## RuSi (space group Pm-3m), W migration by the vacancy mechanism, on Si's site, paired with a vacancy of Si
PBEsol on r2SCAN geometries results
remark: not checked against measurements; may not be converged with the cell's size
solute–vacancy binding energy (positive = attractive): 0.50 eV

## tetragonal N₂TaTi (space group I4₁/amd), Fe diffusion via vacancies, ordered compound, not a random alloy, X_N–V_N pair (X = migrating atom)
RPBE on r2SCAN geometries results
remark: not checked against measurements
solute–vacancy binding energy (positive = attractive): 0.27 eV

## hexagonal B₂Nb (space group P6/mmm), Y diffusion via vacancies, replacing niobium, with a niobium-site vacancy as its partner
optB86b-vdW on r2SCAN geometries results
remark: not checked against measurements
solute–vacancy binding energy (positive = attractive): 0.03 eV

## hexagonal AlNTi₂ (space group P6₃/mmc), Y diffusion via vacancies, replacing aluminum, with an aluminum-site vacancy as its partner
PBEsol on r2SCAN geometries results
remark: not checked against measurements
solute–vacancy binding energy (positive = attractive): 0.42 eV

## cubic NTi (space group Fm-3m), Ga diffusion via vacancies, replacing nitrogen, with a nitrogen-site vacancy as its partner
RPBE on r2SCAN geometries results
remark: not checked against measurements
solute–vacancy binding energy (positive = attractive): 0.09 eV

## TiSi2 (space group Cmcm), Ir migration by the vacancy mechanism, on Si's site, paired with a vacancy of Si, axes a < c < b
RPBE on r2SCAN geometries results
remark: not checked against measurements
solute–vacancy binding energy (positive = attractive): -0.14 eV

## cubic CHf (space group Fm-3m), Au diffusion via vacancies, replacing hafnium, with a hafnium-site vacancy as its partner
PBEsol on r2SCAN geometries results
remark: not checked against measurements
solute–vacancy binding energy (positive = attractive): 3.53 eV

## IrAl (space group Pm-3m), W migration by the vacancy mechanism, on Al's site, paired with a vacancy of Al
PBEsol on r2SCAN geometries results
remark: not checked against measurements; may not be converged with the cell's size
solute–vacancy binding energy (positive = attractive): 0.47 eV

## cubic AlOs (space group Pm-3m), Mn diffusion via vacancies, replacing osmium, with an osmium-site vacancy as its partner
RPBE on r2SCAN geometries results
remark: not checked against measurements
solute–vacancy binding energy (positive = attractive): 0.07 eV

## cubic CTi (space group Fm-3m), Y diffusion via vacancies, replacing titanium, with a titanium-site vacancy as its partner
r²SCAN results
remark: not checked against measurements
solute–vacancy binding energy (positive = attractive): 1.09 eV

## hexagonal NV (space group P-6m2), Pd diffusion via vacancies, replacing nitrogen, with a nitrogen-site vacancy as its partner
RPBE on r2SCAN geometries results
remark: not checked against measurements; the host rearranges differently round the pair and the lone vacancy
solute–vacancy binding energy (positive = attractive): 0.94 eV

## cubic Al₂Au (space group Fm-3m), Ca diffusion via vacancies, replacing aluminum, with an aluminum-site vacancy as its partner
RPBE on r2SCAN geometries results
remark: not checked against measurements; may not be converged with the cell's size
solute–vacancy binding energy (positive = attractive): 0.69 eV